Simulation summary

Task: estimate the DFT (r2SCAN) result for TiNbIr2 (space group P4/mmm).
Answer: D_calc 14.13 g/cm3, formation energy ΔE_cp relative to the most competing phases 95 meV/atom, energy of cohesion 7.05 eV atom⁻¹ and total DOS at the Fermi energy 0.82 per eV per atom

Task: estimate the DFT (r2SCAN) result for an isolated Ga impurity in Zr6ScN8 (space group Fm-3m).
Answer: enthalpy of solution of Ga 0.64 eV, enthalpy of solution of Ga at saturation 0.98 eV and relaxation volume of the Ga solute -2.5 Å³

Q: What does r2SCAN+rVV10 give for GaLuO3 (space group P63cm)?
A: The V/N is 12 Å³/atom.

Task: estimate the DFT (r2SCAN) result for Mg3V2O8 (space group R-3m).
Answer: net magnetization 0.0 μB per atom